Simulation summary

antiperovskite Na₃OCl, -1% biaxial strain in the (001) plane | LDA | softest optical mode frequency at q = 0 (negative if unstable): 74.07 1/cm | mean electronic dielectric constant ε∞: 2.971 | mean long-wavelength refractive index: 1.724 | Δn (ne − no): 0.003
Sn₂SiGeO₈ (Pmmm) | PBEsol | V/N: 10.5 Å³/atom